Zn-Zr co-doped wurtzite GaN with 16.7% Zn and 16.7% Zr on the cation sites, (0001) layer under equibiaxial strain of +2%, one Ga32Zn8Zr8N48 special quasi-random cell, domain-wall-free polarity inversion through the h-BN-like layered structure / HSE06 on r²SCAN+rVV10 geometries / computed band gap E_g (at the transition state): 2.51 eV
ZrSiO4 in I41/amd, F on O's site next to a vacancy of O, charge 0, spin 1/2, about Cs symmetry, nucleus: Zr with 7 O at 2.10 to 2.29 Å, 3.01 Å from the atom with the most spin / DD-PBE0 on HSE06 geometries (remark: not checked against measurements; this charge is never the stable one) / ⁹¹Zr quadrupole coupling constant C_Q: -29.3 MHz
monoclinic HfO2 in P21/c, Nb on Hf's site next to Si on Hf's site, in its lowest form at each charge / HSE06 (remark: the supercell may bias an open shell's anisotropy; not checked against measurements) / change in defect formation energy at -1.5% volumetric strain under hydrostatic deformation, charge state 0: -30 meV / change in defect formation energy at +1.5% volumetric strain under hydrostatic deformation, charge state 0: 29 meV / strain-induced shift in formation energy under -2% in-plane biaxial strain on (001), charge state q = 0: -320 meV / strain-induced shift in formation energy under +2% in-plane biaxial strain on (001), charge state q = 0: 97 meV / change in defect formation energy at -1% strain under uniaxial stress along [100], charge state 0: 32 meV / change in defect formation energy at +1% strain under uniaxial stress along [100], charge state 0: -40 meV
RuCl2(CO)3 + SiH3N(CH3)2 → Ru(N(CH3)2)Cl(CO)3 + SiH3Cl (ligand exchange, gas phase) / collision-limit rate theory on ωB97M-V//ωB97X-D3(BJ) (remark: not checked against measurements; no saddle was found, and the real rate may be far lower; the pair may be trapped as a complex) / log10 P_rxn per collision (upper limit, 100 °C, high-P limit): -2.1 / log10 P_rxn per collision (upper limit, 200 °C, high-P limit): -1.9 / log10 P_rxn per collision (upper limit, 300 °C, high-P limit): -1.8 / log10 P_rxn per collision (upper limit, 400 °C, high-P limit): -1.8
SiO2 on Si0.5Ge0.5(001) with the in-plane lattice parameter of the Si0.5Ge0.5 fixed to that of Si, Si dangling bond (backed by two Si and one Ge, a centre of the Pb family) near the interface, 0.9 Å into the Si0.5Ge0.5 from interface 1, total charge 0, reaction: Si• + H2O → Si-OH + H / r²SCAN + harmonic transition-state theory (remark: one path at one site in one model; the bonds that change differ from those named; the released atom ends up bonded, not free; may include a change elsewhere in the stack; only H's modes are counted; no tunnelling; not checked against measurements) / k_r,H/k_r,D at 125 °C: 2.4 / k_r,H/k_r,D at 400 °C: 1.8
sphalerite ZnTe, C incorporated on the Te sublattice, charge state -2 / r²SCAN / C displacement from the ideal lattice site: 0.00 angstrom
the aqueous cleavage of the Ge-O bond of Ge(OH)3-OSiH3 (a cluster model of SiGe's oxide) by acid hydrolysis with H3O⁺, 4 further explicit waters, etchant at 1 mol/L, associative path / r²SCAN-D4/SMD//B3LYP-D4 (remark: this method missed its lab check; probably too high, as the hydronium must stay beside the bond) / ΔG‡ at 25 °C (maximum rise in G from the reactants or any prior minimum): 45.6 kJ/mol / log10 of the per-bond transition state theory rate in s⁻¹ at 25 °C in 1 M etchant: 4.8
4-layer stack of BN in Ab Bc Ab Ba stacking, site letters run upward through the stack, cations lowercase and anions uppercase / rev-vdW-DF2 (remark: not checked against measurements; this method probably binds layers somewhat too strongly) / layer-layer binding energy per vdW interface: 21.10 meV Å⁻²